Ta₂PSbS₂ (Cm, #8)
functional: PET-OMAD-S (machine-learned potential)
ΔEf: -0.72 eV per atom

CuAlCl₄ (P2/m, #10)
functional: PBE+D3(BJ)
ΔEf: -1.16 eV per atom

NaLaZr₂O₆ (Fm3̄m, #225)
functional: SCAN
remark: doubtful: it includes the strain energy of another functional's geometry
ΔEf: -3.42 eV per atom

Li₂AlInTe₄ (I4̄, #82)
functional: PET-OMat-S (machine-learned potential)
ΔEf: -0.69 eV per atom

AlB₃As₄ (Imm2, #44)
functional: LAK
remark: doubtful: it includes the strain energy of another functional's geometry
ΔEf: 0.21 eV per atom

CaCo₂O₄ (Fd3̄m, #227)
functional: LDA
ΔEf: -1.88 eV per atom

PbSn₅C₆ (P3m1, #156)
functional: PET-MAD-S 1.6 (machine-learned potential)
ΔEf: 0.86 eV per atom

Au2GeP2 (Cmcm)
functional: PBE
ΔEf: -0.03 eV per atom